Calculated properties

crystal & symmetry & theory & mixing enthalpy (reference states: C and Si, both in space group Fd$\bar{3}$m) [meV per atom] \\
\hline
Si$_{3}$C$_{5}$ & P$\bar{4}$3m, cubic & optB88-vdW & 129.5 \\